Q: What does HSE06 hybrid DFT give for the silicon vacancy next to a nitrogen substitutional on carbon in 4H-CSi in P6_3mc (4H polytype, charge -1, spin 1, on the hexagonal site of C and the quasi-cubic site of Si, about Cs symmetry, nucleus: C with 3 Si at 1.82 to 1.83 Å, 3.31 Å from the atom with the most spin)?
A: The A(¹³C) principal value (smallest in magnitude) is 46.0 MHz, the intermediate-magnitude principal value of the ¹³C hyperfine tensor is 46.5 MHz, the largest-magnitude principal component of the carbon-13 HFC tensor is 109 MHz and the core-polarization contribution to the ¹³C isotropic hyperfine coupling constant is -23.4 MHz.